Calculated properties

Task: estimate the LAK on r2SCAN geometries result for an O atom (bonded to 1 Ga and 3 Zn; 3.17 Å from the defect) at an O vacancy (charge +2; the missing O was bonded to 3 In and 1 Zn; nearest metals Zn at 1.7 Å, In at 2.2 Å, In at 2.3 Å, Ga at 3.1 Å and Ga at 3.3 Å) in non-crystalline InGaZnO4 (remark: such values missed their lab check; a learned potential made the glass; includes a lasting rearrangement of the glass).
Answer: ¹⁷O C_Q -3.14 MHz

Task: estimate the transition-state theory on ωB97M-V//r2SCAN+rVV10 result for bis(ethylcyclopentadienyl)ruthenium adsorbed on a full inhibitor layer of (dimethylamino)trimethylsilane (bound by SiMe3(NMe2) + H* → SiC3H9* + C2H7N; 2.8 per nm²), less one molecule per cell, on amorphous SiO2 with 4.1 OH per nm² (1.45 nm² cell) (remark: not checked against measurements; one patch of a glass that a learned potential made; the slab has a lower form; with estimated vibrations).
Answer: kB T² d ln k_des/dT for molecular desorption at 250 °C 0.77 eV, common logarithm of k_des in s⁻¹ for the molecularly adsorbed species leaving intact at 150 °C 9.0, common logarithm of k_des in s⁻¹ for the molecularly adsorbed species leaving intact at 250 °C 10.8 and common logarithm of k_des in s⁻¹ for the molecularly adsorbed species leaving intact at 350 °C 12.0